Computed values

the surface step W(CH$_{3}$)$_{2}$* + H* → W(CH$_{3}$)* + CH$_{4}$* on the (110) face of tungsten was studied in r²SCAN+rVV10//rev-vdW-DF2 (remark: this method puts whole depositions too far uphill), where its reaction energy with each species adsorbed separately equals 1.39 eV.
The reaction Si-O + HBr → Si-Br + H-O of one molecule with one Si-O bond in organosilicate glass (SiCOH) with CH2 as a quarter of its bridges (modelled as Si32C16O48H32) (at one 1.62 Å bond picked for a low product, with the attacked Si bonded to 4 O, and the leaving O to 2 Si at an angle of 131° to the bond) was studied in rev-vdW-DF2 on r²SCAN+rVV10 geometries (remark: the same calculation in r2SCAN+rVV10 missed its lab check on reaction energies; the glass is a bond-switching model), where its ΔE$_{rxn}$ (vs. free molecule + empty glass, negative = favourable) equals -0.02 eV.
Within RPBE//rev-vdW-DF2, the surface step MoF$_{6}$* + H* ⟶ MoF$_{5}$* + HF* on tetragonal MoSi$_{2}$(112) terminated by Si (remark: this method puts whole depositions too far uphill) is found to have a reaction energy with each species adsorbed separately of 1.04 eV.
Within HSE06-D3(BJ)//r²SCAN+rVV10, the reaction N-H* + RuCpEt(CO)2 → N-RuEt(CO)2* + CpH (RuCpEt(CO)2 = dicarbonyl(cyclopentadienyl)(ethyl)ruthenium) at a full inhibitor layer of acetylacetone (enol) (bound by Hacac + NH2* → C5H7O2* + NH3; 3.4 per nm²), less one molecule per cell, on a-Si$_{3}$N$_{4}$ slab terminated by NH$_{2}$ (4.3 nm⁻²) and NH (4.3 nm⁻²) (1.16 nm² cell) (remark: not checked against measurements; its edge-sharing tetrahedra may be unusually reactive; one patch of a glass that a learned potential made; the separated products may be too high; the slab has a lower form) is found to have a reaction energy including product desorption, relative to the separated reactants of 1.80 eV.